Q: What does ωB97M-V without VV10//ωB97X-D3(BJ) give for gaseous Ga(allyl)Me (name: (allyl)(methyl)gallium)?
A: The dipole moment is 0.69 D.

Q: What does PBEsol (partly with r2SCAN force constants) + T-matrix and Boltzmann transport give for a substitutional Nb impurity at the C site (Nb_{C}) in 3C-silicon carbide (space group F-43m) (charge +1, Nb relaxed off the site, no free-carrier scattering) (remark: the same calculation in r2SCAN missed its lab check on dopants that give free carriers; the defect's scattering is probably a little low; may not be converged in the phonon mesh; from a small supercell, whose images affect the defect strongly)?
A: The lattice thermal conductivity at 300 K (1e17 defects/cm³) is 477 W/(m K), the lattice thermal conductivity at 300 K (1e18 defects/cm³) is 441 W/(m K), the lattice thermal conductivity at 300 K (1e19 defects/cm³) is 319 W/(m K) and the lattice thermal conductivity at 300 K (1e20 defects/cm³) is 147 W/(m K).